First-principles data

With DFT-PBEsol, we obtain for CdSc₂InN [No. 123] a formation energy of -0.75 eV/atom.
Calculations on In₂As [No. 194] with RPA@r2SCAN yield a formation energy of 0.02 eV/atom.